Q: What does DFT (r2SCAN) give for the Ta-H pair (Ta on Mo's site and interstitial H) in Mo in No. 229 (supercell with 108 lattice sites) (remark: not checked against measurements; only an order of magnitude, with no vibrational entropy)?
A: The log₁₀ K_eq for the pairing reaction X + Y ⇌ XY at 100 °C (dilute limit, concentrations normalized per host atom) is 1.7 and the log₁₀ K_eq for the pairing reaction X + Y ⇌ XY at 400 °C (dilute limit, concentrations normalized per host atom) is 1.5.